formula	space group	method	E<sub>f</sub> [eV per atom]
Sc4Al3GaO12	P-1	TM	-3.2